First-principles data

a-In-Zn-O (cation ratio In:Zn = 5:1), H atom (of a hydroxyl; nearest O at 0.974 and 1.77 Å; its O has Zn at 1.97 Å (which has 5 O), In at 2.18 Å (5 O)) at interstitial H (charge -1; as a hydroxyl; nearest metals Zn at 2.5 Å, In at 2.6 Å, In at 2.6 Å, In at 2.7 Å and In at 3.1 Å) by r2SCAN (remark: such values missed their lab check, which had only other elements; a learned potential made the glass; it may ionize in a larger cell; metals trap two of the electrons, and in HSE06 such forms are almost never as stable as charge +1; includes a lasting rearrangement of the glass) → C_Q(²H) 0.256 MHz, quadrupolar asymmetry 0.11
a free-standing (111) film of 10 cation layers cut from polar orthorhombic (Pca21) HfO2, polar axis c, with 1 × (F⁻ added on the positive face and O replaced by F on the negative face) per 45 Å² cell by r²SCAN+rVV10 (remark: not checked against measurements) → cation interlayer relaxation Δd_1,2 vs. bulk (counted from the P+ surface) 0.1 %, cation interlayer relaxation Δd_2,3 vs. bulk (counted from the P+ surface) -0.1 %, cation interlayer relaxation Δd_3,4 vs. bulk (counted from the P+ surface) 0.0 %, cation interlayer relaxation Δd_4,5 vs. bulk (counted from the P+ surface) 0.0 %, cation interlayer relaxation Δd_5,6 vs. bulk (counted from the P+ surface) 0.0 %, cation interlayer relaxation Δd_6,7 vs. bulk (counted from the P+ surface) 0.0 %
the second transition state in the aqueous cleavage of the Si-Si bond of Si(SiH3)3-SiH3 (a cluster model of silicon) by NH2O⁻, 3 further explicit waters, etchant at 1 mol/L, associative path; at this point: Si-Si breaks by B3LYP-D4/C-PCM → silicon–silicon separation along the bond to the leaving group 3.498 Å, imaginary frequency magnitude 119 1/cm
bare rhodium (111) substrate, band of the umbrella of CH3 bonded to C (mixed with the antisymmetric deformation of CH3 bonded to C; one mode per cell) at the reacting site before the step Et* + H* → C2H6 (earlier: C2H6 dissociates at a bond to H), 1.0 nm² surface cell by r²SCAN+rVV10 (remark: not checked against measurements) → integrated IR absorption intensity per cell, polarised along the surface normal 2.9 km/mol
Ca/O co-substituted zinc-blende Al₀.₇₅Sc₀.₂₅N with cation-site Ca and anion-site O fractions of 4.17% and 4.17% respectively, relaxed lattice parameters and positions (zero stress), one Al₃₄Sc₁₂Ca₂N₄₆O₂ SQS, no configurational averaging by LDA (remark: not checked against measurements) → energy above the wurtzite phase 112.9 meV per formula unit
TiSi₂ (space group #70), P at an interstitial site (Pᵢ), preferred site, P chemical potential from P2(g) by RPBE on rescaled r²SCAN geometries (remark: not checked against measurements; the lowest interstitial has a host atom off its site, which may take a high barrier to reach; in the undisturbed crystal it would dissolve less, bind to vacancies more strongly and perhaps move faster) → heat of solution without zero-point correction 1.43 eV, solution energy with zero-point vibrational energy (ZPVE) evaluated at the r2SCAN level 1.45 eV
NbN (space group #187), vacancy-assisted Au migration, N-site substitutional–vacancy pair, vacancy also on the N site by PBEsol on r²SCAN geometries (remark: not checked against measurements; the host rearranges differently round the pair and the lone vacancy) → vacancy–solute binding energy, positive for attraction 0.96 eV
(0001) surface of fluorinated α-Al₂O₃, 15.3 bridging fluorine atoms per nm², with a further 4.4 HF per nm² adsorbed, removal of one surface atom as AlF3(g), 1.37 nm² supercell by r²SCAN+rVV10 (remark: not checked against measurements; a rebuilt layer, which a real surface needn't reach; an upper bound) → ΔE_rem (minimum over sites found, any ligands supplied by the surface) 3.28 eV
Pd-doped Σ7 (213̄0)[0001] symmetric tilt grain boundary of hcp Ru, substitutional at the most open Ru site, one solute per 0.61 nm² by r2SCAN (remark: this method missed its lab check) → solute segregation energy, referenced to a substitutional site in bulk Ru (negative values favour segregation) -0.82 eV
t-ZrO₂ (001) slab in vacuum (P42/nmc, 2 cation layers), Miller indices referred to a 3.6 × 3.6 × 5.2 Å cell, 2 H₂O adsorbed per 26 Å² surface cell on each side by r²SCAN+rVV10 (remark: not checked against measurements; it may have no barrier to the lower form; sensitive to the arrangement of H; only metastable) → interlayer relaxation between cation layers 1 and 2 relative to the bulk (numbered from the surface with the higher vacuum level) -1.9 %
NH₂/NH-terminated a-Si₃N₄ (4.3 NH₂ nm⁻², 4.3 NH nm⁻²), etch step (*N)2(*NH)Si(OH) + H2O(g) → (*N)2Si(OH)2···*NH2 (H2O adding across the Si-N back bond (to *NH), with a neighbouring group of the surface as the proton's relay), Si site, starting neighbours O 1.64 Å, N 1.71 Å, N 1.79 Å, N 1.86 Å, 1.16 nm² surface cell by r²SCAN+rVV10 (remark: its edge-sharing tetrahedra may be unusually reactive; one patch of a glass that a learned potential made; one site of one small amorphous model; other bonds change too; the surface is metastable, as it has a lower form) → ΔZPE of reaction, from isolated reactants to product 0.12 eV
conversion of adsorbed CH₂C(O)CCHCHC and adsorbed oxygen into adsorbed CHC(O)CCHCHC and adsorbed OH on Pt(111) by r²SCAN+rVV10//rev-vdW-DF2 (remark: the same calculation in rev-vdW-DF2 missed its lab check) → activation barrier from reactants adsorbed at infinite separation 1.52 eV